First-principles data

| crystal | space group | theory | remark | result |
|---|---|---|---|---|
| Cs₃Na₂Ti₈O₁₈ | Pm, no. 6 | r²SCAN | - | energy above competing phases 32 meV/atom; states at Fermi level 0.11 per eV per atom |
| GeAs₂O₅ | P2₁, no. 4 | r²SCAN | - | energy above competing phases 56 meV/atom |
| Li2PbGeTe4 | I-42m | r2SCAN+rVV10 | with spin-orbit coupling | energy above competing phases 41 meV/atom |
| Fe₁₀Pt₁₇Al₃ | P2/m, no. 10 | r²SCAN | - | energy above competing phases 56 meV/atom; states at Fermi level 0.43 per eV per atom |
| GdAg₇Mn₇InF₄₈ | P1, no. 1 | r2SCAN+U | - | energy above competing phases 24 meV/atom |
| Co₃Bi₂S₂ | I2₁3, no. 199 | r2SCAN+rVV10 | with spin-orbit coupling | energy above competing phases 149 meV/atom |
| Mn₂Ir₃Ga | P4/mmm, no. 123 | r²SCAN | with spin-orbit coupling | energy above competing phases 51 meV/atom |
| LiCa₂Ni₂ | R3̄m, no. 166 | r²SCAN | - | energy above competing phases 38 meV/atom; states at Fermi level 0.61 per eV per atom |
| Zr₃Ir₃SiP₂ | P6̄2m, no. 189 | r²SCAN | - | energy above competing phases 16 meV/atom; states at Fermi level 0.47 per eV per atom |
| CsPt5SnTe2 | Pmma | r²SCAN | with spin-orbit coupling | energy above competing phases 86 meV/atom |
| Rb₂MgHfO₂F₄ | P4/mmm, no. 123 | r²SCAN | - | energy above competing phases 79 meV/atom |
| Mg5Pt11Ge2 | P4/mmm | r²SCAN | - | energy above competing phases 86 meV/atom |
| K₁₂Cd₆Te₁₁ | Cm, no. 8 | r2SCAN+rVV10 | - | energy above competing phases 45 meV/atom |
| Cu11Hg6ZnSn5BTe24 | P1 | HSEsol | with spin-orbit coupling | energy above competing phases 21 meV/atom |
| Zn6Ni23FeO30 | Cm | r2SCAN+U | - | energy above competing phases 30 meV/atom |
| LuZr₂TaPbC₃ | P6₃mc, no. 186 | r²SCAN | - | energy above competing phases 12 meV/atom; states at Fermi level 0.29 per eV per atom |
| Ta₁₀As₃Se₂ | Cmme, no. 67 | r2SCAN+rVV10 | with spin-orbit coupling | energy above competing phases 53 meV/atom |
| Si₉C₉F | P3̄m1, no. 164 | r2SCAN+rVV10 | - | energy above competing phases 29 meV/atom |
| HgBeTe2 | I-42d | r2SCAN+rVV10 | - | energy above competing phases 13 meV/atom |
| K₆Li₄Ba₅Mg₅H₃₀ | P1, no. 1 | r²SCAN | - | energy above competing phases 50 meV/atom |
| Zn5In4As4Te5 | Imm2 | r2SCAN+rVV10 | - | energy above competing phases 7 meV/atom |
| ZnIn₁₀Al₈SiP₂₀ | P1, no. 1 | r2SCAN+rVV10 | - | energy above competing phases 13 meV/atom |
| LiSrCaMg₂AlN₄ | P2₁/m, no. 11 | r²SCAN | - | energy above competing phases 17 meV/atom |
| CsPt₅PbTe₂ | Cmmm, no. 65 | r²SCAN | with spin-orbit coupling | energy above competing phases 84 meV/atom |